Calculated properties

crystal, symmetry, system, functional, lowest Γ-point phonon frequency excluding acoustic modes (imaginary reported as negative) [cm-1]
CaMnF6, "R-3, no. 148", uniaxial strain ε = -1.5% along [0001], PBEsol, 69.85